Se5S (space group C2) / rSCAN (remark: doubtful: it includes the strain energy of another functional's geometry) / ΔE_mix vs. P3121 Se and P3121 S: 12.59 meV per atom
TaSi4C5 (space group P3m1, trigonal), As on the C site (As_C) (site 3 of 5), site fraction 1/20 / r2SCAN / density of states N(E) averaged over approximately E_F ± 0.4 eV: 0.156 states/eV per atom
Ta3Mo3N4 (space group P4mm, tetragonal) / PBE / lattice parameter a: 3.044 Å / cell parameter along the c axis: 12.65 Å / D_calc: 12.56 g cm⁻³ / average nearest-neighbor distance: 2.177 Å / min. internuclear distance: 2.134 Å
ordered In0.8Al0.2As (space group R3m, rhombohedral) / PET-OMAD-S (machine-learned potential) / Voigt–Reuss–Hill shear modulus: 26.04 GPa / Young's modulus (Voigt–Reuss–Hill average): 67.47 GPa / single-crystal elastic constant C11: 95.21 GPa / single-crystal elastic constant C12: 36.79 GPa / single-crystal elastic constant C13: 31.75 GPa / single-crystal elastic constant C33: 103.2 GPa
NbWS3Se (space group P3m1, trigonal), neutral Nb-site vacancy (V_Nb), 24 atoms/cell / rev-vdW-DF2 / density of states N(E) averaged over approximately E_F ± 0.4 eV: 0.325 states/eV per atom
Sc3CuS3Te2 (space group P-62m) / PBE / mean atomic volume: 33.2 Å³/atom
LiCa2Mg2B3N6 (space group Fmmm, orthorhombic) / PBEsol / formation energy: -1.02 eV/atom
ordered Hf0.6Zr0.4N (space group R-3m, rhombohedral) / LAK / density of states N(E) averaged over approximately E_F ± 0.4 eV: 0.311 states/eV per atom